{"formula": "Y3Fe4Si4", "sg": "I-42m", "xc": "HSE06", "near-Fermi-level density of states (DOS, window half-width ≈ 0.4 eV) [states/eV per atom]": 0.550}
{"formula": "AlCa2Ge4Pt3", "sg": "P-4m2, No. 115", "xc": "HSE06", "near-Fermi-level density of states (DOS, window half-width ≈ 0.4 eV) [states/eV per atom]": 0.332}
{"formula": "CaCuY2", "sg": "P4/mmm, No. 123", "case": "neutral native Y interstitial (Y_i), 32-atom supercell", "xc": "HSE06", "near-Fermi-level density of states (DOS, window half-width ≈ 0.4 eV) [states/eV per atom]": 0.824}
{"formula": "Sr2TiRuO6", "sg": "P4/mmm", "xc": "HSE06", "remark": "doubtful: a missing or small moment may come from starting with too little spin, or none", "near-Fermi-level density of states (DOS, window half-width ≈ 0.4 eV) [states/eV per atom]": 0.213}
{"formula": "GdCo4B", "sg": "P6/mmm", "case": "neutral Gd vacancy (20-fold site), 36-atom cell", "xc": "PBEsol", "near-Fermi-level density of states (DOS, window half-width ≈ 0.4 eV) [states/eV per atom]": 1.123, "spin polarization around the Fermi energy [%]": -44.89, "highest spin moment of any atom [μB]": 6.851}
{"formula": "SnGe11Si4", "sg": "P1", "xc": "HSE06", "near-Fermi-level density of states (DOS, window half-width ≈ 0.4 eV) [states/eV per atom]": 0.019}
{"formula": "Ag6GaPt", "sg": "P4/mmm, No. 123", "xc": "TM", "near-Fermi-level density of states (DOS, window half-width ≈ 0.4 eV) [states/eV per atom]": 0.305}
{"formula": "S2Se6TaW3", "sg": "P-6m2, No. 187", "case": "Sb dopant on a Se site (Sb_Se) (site 1 of 3), 1-in-18 replacement", "xc": "r2SCAN", "near-Fermi-level density of states (DOS, window half-width ≈ 0.4 eV) [states/eV per atom]": 0.198}
{"formula": "Co5NbRuW", "sg": "Pmm2, No. 25", "case": "neutral Nb vacancy (V_Nb), 32-atom supercell", "xc": "r2SCAN", "near-Fermi-level density of states (DOS, window half-width ≈ 0.4 eV) [states/eV per atom]": 1.050}
{"formula": "Na5GaGe2", "sg": "P21/m", "xc": "PBEsol", "near-Fermi-level density of states (DOS, window half-width ≈ 0.4 eV) [states/eV per atom]": 0.180}
{"formula": "GaRhZn2", "sg": "P4/mmm, No. 123", "case": "neutral Rh-on-Zn antisite defect (Rh_Zn), 32-atom supercell", "xc": "PBEsol", "near-Fermi-level density of states (DOS, window half-width ≈ 0.4 eV) [states/eV per atom]": 0.374}
{"formula": "Gd2Ge3Zn6", "sg": "P-62m, No. 189", "case": "Li dopant on a Zn site (Li_Zn) (8-fold site), 16.7% Li-doped", "xc": "PBEsol", "near-Fermi-level density of states (DOS, window half-width ≈ 0.4 eV) [states/eV per atom]": 0.352, "spin polarization around the Fermi energy [%]": -23.81, "net spin magnetic moment per cell [μB]": 14.04, "highest spin moment of any atom [μB]": 6.788}
{"formula": "HfTe", "sg": "P-6m2, No. 187", "xc": "r2SCAN", "near-Fermi-level density of states (DOS, window half-width ≈ 0.4 eV) [states/eV per atom]": 0.181}
{"formula": "Ag5Al7", "sg": "Pm, No. 6", "case": "neutral Al vacancy (V_Al) (site 1 of 5), 24-atom supercell", "xc": "HSE06", "near-Fermi-level density of states (DOS, window half-width ≈ 0.4 eV) [states/eV per atom]": 0.263}
{"formula": "FeNi3", "sg": "P4/nmm, No. 129", "measured": "FeNi3 (Cu3Au type, Pm-3m): ordered moment = 2.97 μB (for Fe, ordered, neutron diffraction)", "xc": "PBEsol+SOC", "near-Fermi-level density of states (DOS, window half-width ≈ 0.4 eV) [states/eV per atom]": 1.319, "highest spin moment of any atom [μB]": 2.507, "largest single-atom μ_orb (magnitude) [μB]": 0.056}
{"formula": "D03 triiron aluminide", "case": "Au dopant on a Fe site (Au_Fe) (next to 8 Fe), 1-in-24 replacement", "xc": "r2SCAN+rVV10", "near-Fermi-level density of states (DOS, window half-width ≈ 0.4 eV) [states/eV per atom]": 0.774, "spin polarization around the Fermi energy [%]": -55.85, "highest spin moment of any atom [μB]": 2.671}
{"formula": "AgBaCu2In", "sg": "I4mm, No. 107", "xc": "SCAN+rVV10", "near-Fermi-level density of states (DOS, window half-width ≈ 0.4 eV) [states/eV per atom]": 0.434}
{"formula": "CuHfInPt", "sg": "F-43m, No. 216", "xc": "PBEsol", "near-Fermi-level density of states (DOS, window half-width ≈ 0.4 eV) [states/eV per atom]": 0.360}
{"formula": "PdCuZn2", "sg": "P4/mmm", "xc": "PBEsol", "near-Fermi-level density of states (DOS, window half-width ≈ 0.4 eV) [states/eV per atom]": 0.320}
{"formula": "CuFeNi2Ru2", "sg": "C2, No. 5", "xc": "rVV10", "remark": "not the ground state", "near-Fermi-level density of states (DOS, window half-width ≈ 0.4 eV) [states/eV per atom]": 1.332, "spin polarization around the Fermi energy [%]": 3.19, "highest spin moment of any atom [μB]": 1.596}
{"formula": "BaGePd2", "sg": "P6_3/mmc, No. 194", "xc": "LDA", "near-Fermi-level density of states (DOS, window half-width ≈ 0.4 eV) [states/eV per atom]": 0.560}
{"formula": "CuIn4Pd", "sg": "I422, No. 97", "case": "Au dopant on a Pd site (Au_Pd), 25% Au-doped", "xc": "PBEsol+SOC", "near-Fermi-level density of states (DOS, window half-width ≈ 0.4 eV) [states/eV per atom]": 0.385}
{"formula": "Ni5O8", "sg": "R-3m, No. 166", "xc": "PBEsol", "remark": "doubtful", "near-Fermi-level density of states (DOS, window half-width ≈ 0.4 eV) [states/eV per atom]": 0.344, "highest spin moment of any atom [μB]": 1.284}
{"formula": "SnTa3V4", "sg": "P4/mmm, No. 123", "xc": "LDA", "near-Fermi-level density of states (DOS, window half-width ≈ 0.4 eV) [states/eV per atom]": 1.195}